Calculated properties

Calculations on O at an interstitial site complexed with a Si monovacancy in osmium monosilicide (Pm-3m, #221) with DFT (r2SCAN) (remark: not checked against measurements) yield an E_f − E_f(O_Si) of -0.32 eV, a ΔEf relative to the most stable O site (Os-rich limit set by E_f = 0 for a native defect) of 0.29 eV, a ΔEf relative to the most stable O site (Si-rich limit set by E_f = 0 for a native defect) of 3.48 eV and a defect formation energy relative to the lowest-energy O site, with chemical potentials halfway between their extremes of 1.89 eV.